Computed values

Hf4CoIr3Sb4 in #215 (+1.5% uniaxial strain along [111]) was studied in MACE-MPA-0 (machine-learned potential), where its energy relative to the unstrained cell equals 2.499 meV/atom and its uniaxial stress, positive in tension equals 2.639 GPa. Within GFN1-xTB (tight binding), Pb3CdSeTe3 in Amm2 (+3.6% shear strain between [010] and [100]) is found to have an energy relative to the unstrained cell of 1.563 meV/atom and a shear stress of 0.484 GPa. GeSiN2O in #9 (+1.5% biaxial strain in the (001) plane) was studied in DFT (PBE) (remark: doubtful), where its energy relative to the unstrained cell equals 4.328 meV/atom. MgS2 in #166 (+3% shear strain between [0001] and [1-100]) was studied in DFT (PBEsol), where its energy relative to the unstrained cell equals 1.390 meV/atom and its shear stress equals 0.730 GPa.